[r2SCAN on HSE06 geometries] monoclinic HfO2 (P21/c), Ta on Hf's site next to Y on Hf's site, charge +1, spin 1/2, about C1 symmetry, nucleus: O with 3 Hf at 2.03 to 2.15 Å, 2.76 Å from the atom with the most spin: ¹⁷O quadrupole coupling constant = -1.37 MHz, Voronoi atomic spin population ρ = 0.076 electrons
[r2SCAN on HSE06 geometries] corundum (aluminium oxide), Zn_Al–V_Al, charge -1, spin 3/2, about C1 symmetry, nucleus: O with 3 Al at 1.87 to 1.93 Å, 3.26 Å from the atom with the most spin (remark: the ground state is unsure): ¹⁷O quadrupole coupling constant = -11.2 MHz, Voronoi atomic spin population ρ = 0.695 electrons
[r2SCAN on HSE06 geometries] hafnium zirconate (#7), Sr_Hf–W_Hf, polar orthorhombic phase, Hf and Zr in alternate (001) planes, charge +1, spin 1/2, about C1 symmetry, nucleus: O with 1 O at 2.08 Å, 2 Zr at 2.20 to 2.33 Å and 2 Hf at 2.21 to 2.24 Å, 2.08 Å from the atom with the most spin (remark: this charge is never the stable one): ¹⁷O quadrupole coupling constant = -5.23 MHz, Voronoi atomic spin population ρ = 0.352 electrons
[DD-PBE0 on HSE06 geometries] hafnon (hafnium orthosilicate), Cu_Hf, charge -2, spin 1/2, about C2v symmetry, nucleus: O with 1 Si at 1.61 Å, 1 Cu at 2.11 Å and 1 Hf at 2.17 Å, 2.11 Å from the atom with the most spin, mean of 2 alike (remark: the sign means little, as η is near 1): ¹⁷O quadrupole coupling constant = 3.20 MHz
[r2SCAN on HSE06 geometries] beta-Ga2O3 (C2/m), K on Ga's site, charge +1, spin 3/2, on the Ga site with 4 O at a mean 1.84 Å, about C1 symmetry, nucleus: O with 3 Ga at 1.86 to 1.99 Å, 5.31 Å from the atom with the most spin (remark: a lower, rearranged state exists): ¹⁷O quadrupole coupling constant = 2.54 MHz, Voronoi atomic spin population ρ = 0.314 electrons
[r2SCAN on HSE06 geometries] monoclinic zirconium oxide, La_Zr–La_Zr, charge -1, spin 1/2, about C1 symmetry, nucleus: O with 2 Zr at 2.09 to 2.15 Å and 2 La at 2.39 to 2.40 Å, 2.52 Å from the atom with the most spin (remark: this charge is never the stable one; the sign means little, as η is near 1): ¹⁷O quadrupole coupling constant = -1.32 MHz
[r2SCAN on HSE06 geometries] alpha-quartz silicon dioxide, S_O–Sn_Si, charge +1, spin 1/2, about C1 symmetry, nucleus: O with 2 Si at 1.62 Å, 3.3 Å from the atom with the most spin: ¹⁷O quadrupole coupling constant = -4.94 MHz, Voronoi atomic spin population ρ = 0.017 electrons
[r2SCAN on HSE06 geometries] bixbyite In2O3 (Ia-3), C on O's site next to Sn on In's site, charge 0, spin 1/2, on the In site with 6 O at a mean 2.18 Å, about C1 symmetry, nucleus: O with 1 Sn at 2.16 Å and 3 In at 2.16 to 2.29 Å, 2.88 Å from the atom with the most spin: ¹⁷O quadrupole coupling constant = 1.78 MHz, Voronoi atomic spin population ρ = 0.053 electrons
[r2SCAN on HSE06 geometries] alpha-quartz germanium oxide (#152), Al_Ge–Si_Ge, charge +1, spin 1, about C1 symmetry, nucleus: O with 1 Si at 1.60 Å and 1 Ge at 1.76 Å, 5.33 Å from the atom with the most spin: ¹⁷O quadrupole coupling constant = -5.93 MHz, Voronoi atomic spin population ρ = 0.090 electrons
[r2SCAN on HSE06 geometries] magnesia (#225), Ga_Mg–Sc_Mg, charge -1, spin 1/2, about C2v symmetry, nucleus: O with 5 Mg at 2.04 to 2.15 Å and 1 Ga at 2.19 Å, 4.54 Å from the atom with the most spin, mean of 2 alike: ¹⁷O quadrupole coupling constant = -0.78 MHz, Voronoi atomic spin population ρ = -0.008 electrons
[r2SCAN on HSE06 geometries] C-type yttrium(III) oxide, Ca_Y–Zr_Y, charge +1, spin 1/2, on the Y site with 6 O at a mean 2.28 Å and the Y site with 6 O at a mean 2.28 Å, about C1 symmetry, nucleus: O with 4 Y at 2.25 to 2.34 Å, 2.85 Å from the atom with the most spin: ¹⁷O quadrupole coupling constant = 1.10 MHz, Voronoi atomic spin population ρ = 0.082 electrons